Simulation summary

Q: What does r2SCAN give for the K2SnCl4·H2O (100) surface [Pnma, orthorhombic] (outermost layer 2 Cl, subsurface H, Sn, HO and 2 K)?
A: The surface energy is 0.21 J/m^2.

Q: What does r²SCAN+rVV10 give for the (10-1) facet of ZrTe3 (zirconium telluride) [P21/m, monoclinic] (outermost layer Te, subsurface 2 Te)?
A: The surface energy is 0.33 J/m^2.

Task: estimate the r²SCAN+U result for the (010) surface of BaMnP2O7 [P-1] (ending in 2 O over Mn).
Answer: surface energy 0.31 J/m^2

Task: estimate the r2SCAN result for the (110) facet of Ni5O6 (nickel oxide) [C2/m, monoclinic] (outermost layer O, subsurface Ni).
Answer: surface energy 1.39 J/m^2

Task: estimate the r2SCAN result for the ordered AgSn0.5Ge0.5S2 (010) surface [Pmn21, orthorhombic] (outermost layer 2 S, subsurface 2 Ag).
Answer: surface energy 0.19 J/m^2

Q: What does r²SCAN+U give for the Fe(SeO3)F (100) surface [P21/c, monoclinic] (outermost layer O, subsurface Se)?
A: The surface energy is 0.70 J/m^2.

Q: What does r2SCAN give for the (110) facet of MoGa4 intermetallic [Im-3m, cubic] (outermost layer a half layer of Ga, subsurface MoGa2)?
A: The surface energy is 1.30 J/m^2.

Q: What does r2SCAN give for the (130) facet of BaGa2O4 (barium gallium oxide) [Cmc21, orthorhombic] (outermost layer O (out of GaO), subsurface Ga (out of GaO) and Ba)?
A: The surface energy is 1.25 J/m^2.